DFT results

DFT (LDA) predicts that cubic CaSiO3 perovskite (under biaxial strain of +4.5% in the (110) plane, other dimensions fixed) has a lowest zone-center optical phonon frequency (negative if imaginary) of 128.4 cm⁻¹, an average high-frequency dielectric constant of 3.894 and an orientationally averaged refractive index in the long-wavelength limit of 1.973. Experimentally, unstrained CaSiO3 (pseudowollastonite (α)) has a refractive index of 1.615 (at 589 nm).
DFT-r2SCAN predicts that HgSe [R3m, No. 160] (lattice fixed to that of CdSe) has a lowest zone-center optical phonon frequency (negative if imaginary) of 14.20 cm⁻¹.